Calculated properties

r²SCAN run on Al diffusion along the Ir(111)/N-terminated TiN(111) coincidence interface, 16:13 surface unit cells, twist angle 13.9°, in-plane strain in TiN of 0.8% and 0.8% (remark: this method missed its lab check; an idealized interface) finished: solute segregation energy from the preferred site in bulk iridium (negative for binding) = -0.81 eV
RPBE run on O GB diffusion, Σ5 (001) twist boundary in fcc Ir (remark: the same calculation in r2SCAN missed its lab check) finished: solute segregation energy from the preferred site in bulk iridium (negative for binding) = -1.32 eV